Compound, Space group, System, Theory, Remark, Principal ¹³⁹La hyperfine value (smallest in size) [MHz], Principal ¹³⁹La hyperfine value (middle in size) [MHz], Principal ¹³⁹La hyperfine value (largest in size) [MHz]
hexagonal lanthanum sesquioxide, P3̄m1, "oxygen divacancy (Vac(O)–Vac(O)), charge -3, spin 3/2, on the O site with 4 La at a mean 2.39 Å and the O site with 4 La at a mean 2.39 Å, about C2h symmetry, nucleus: La with 7 O at 2.37 to 2.78 Å, 3.8 Å from the atom with the most spin, mean of 2 alike", hybrid DFT (HSE06), "hardly checked against measurements for such a metal; the ground state is unsure; the orbital term is left out, and may be large; the isotropic part lacks core polarization", -27.9, -28.0, -36.1